optB88-vdW//r2SCAN+rVV10 gives the reaction Hf(NMe2)4 → Hf(NMe2)3* + NMe2* (Hf(NMe2)4 = tetrakis(dimethylamido)hafnium) at a full inhibitor layer of acetylacetone (enol) (bound by Hacac → C5H7O2* + ½ H2; 2.5 per nm²) on bare Ru(0001) surface (simulation cell cross-section 1.57 nm²) (remark: not checked against measurements; other bonds change too; the inhibitors move aside, over an unknown barrier) a reaction energy before product desorption, relative to the separated reactants of -1.36 eV.